* K2AuSb in Cmcm, Ge_Sb defect, 1/8 substitution: GW (G0W0 from r²SCAN) (remark: doubtful) theoretical max. energy gap near EF 0.812 eV